- CaLaPd [Cmcm]: r2SCAN+rVV10 ΔEf -0.53 eV per atom
- TiV5C3 [C2/m]: r²SCAN mean atomic volume 11.3 A^3/atom
- Gd-Hg-Sn compound GdHg₂Sn [P4/mmm]: r²SCAN bulk elastic modulus 64 GPa
- CoGe2 [Cmce], (210) surface, no spin: r²SCAN E_vac − EF 4.75 eV
- In₄Se₅S [C2/m]: r²SCAN calculated VBM–CBM gap 0.00 eV
- InGa2As3 [Cc], (021) surface: r2SCAN+rVV10 surface formation energy 0.94 J/m^2
- InGa7Sb8 [F-43m], Ni on Ga's site: the study of a defect (r2SCAN+rVV10, against HSE06's band edges) defect formation energy E_f (EF at midgap, most favorable chemical potentials) 1.30 eV, defect formation energy at mid-gap on the lowest-energy site under the most favorable growth conditions 1.30 eV
- cubic spinel V₂ZnO₄: r²SCAN theoretical density 5.26 g/cm3, E_compound − E_competing phases -38 meV per atom, cohesive energy 5.57 eV per atom [expt.: density 5.16 g/cm³ (spinel, X-ray density)]
- In₁₆CdGe₇Te₃₂ [I4̄]: PBEsol net spin moment 0.00 Bohr magnetons per atom
- Li-Pd-Cu compound LiPd₂Cu [P4/mmm]: r²SCAN mean atomic volume 13.1 A^3/atom
- GeClF₃ [Cmc2₁]: r2SCAN+rVV10 mean atomic volume 18.4 A^3/atom
- yttrium zirconium nitride Y₃ZrN₄ [Cmmm]: r²SCAN surface energy of the most stable facet and termination in the N-rich limit 1.09 J/m^2, electron work function for the energetically most favorable surface orientation and termination in the nitrogen-rich limit 1.57 eV
- SrGaN [P4/nmm], (110) surface, sites: 1: the study of adsorption in the RPA (on RPBE's orbitals and r2SCAN's structures) adsorption energy ΔE_ads of H at the random-phase approximation (RPA) level -0.58 eV
- GaInAg₂Te₂Se₂ [C2], neutral Se vacancy: r²SCAN vacancy-induced change in total magnetic moment 0.00 μB
- gadolinium bismuth sulfide GdBiS₃ [Pnma]: r2SCAN+rVV10 mean atomic volume 23.4 A^3/atom
- yttrium gallium oxide Y₃GaO [Cmcm]: r2SCAN+rVV10 shear modulus μ 59 GPa, elastic modulus 144 GPa
- Mn-Co-Al compound MnCoAl₂ [P4/mmm], (102) slab: PET-MAD, on structures that it relaxed and DFT didn't (remark: on (102), next to Mn) MLIP activation barrier Ea for CH₄ dissociation from the gas phase at MLIP-optimized geometries 0.70 eV, transition-state energy ETS for dissociative adsorption of CH₄ (ML force field for both relaxation and energies) 0.70 eV
- Ca₅BC₄Cl₃ [Cmcm]: r2SCAN+rVV10 net spin moment 0.00 Bohr magnetons per atom
- orthorhombic AlYO₃: HSE06 HSE06 bulk modulus 210 GPa, elastic shear modulus μ at the HSE06 level 125 GPa, HSE06 Young's modulus 314 GPa [expt.: bulk modulus 192 GPa]
- MoAl5 [P6322]: r²SCAN bulk elastic modulus 133 GPa
- strontium tin oxide SrSn₂O₃ [Pcca]: r2SCAN+rVV10 theoretical density 4.60 g/cm3, E_compound − E_competing phases 139 meV per atom, cohesive energy 4.90 eV per atom
- InLaTeO₆ [P3̄1c]: r²SCAN theoretical density 6.11 g/cm3, E_compound − E_competing phases 11 meV per atom, cohesive energy 5.00 eV per atom
- Y-Ni-Ga compound YNiGa₂ [Cmcm], (010) slab: RPBE DFT-RPBE adsorption energy Ead of molecularly adsorbed N₂ -0.29 eV
- titanium tin oxide Ti₃SnO₈ [Cmmm]: G0W0 with spin-orbit coupling calculated VBM–CBM gap 3.45 eV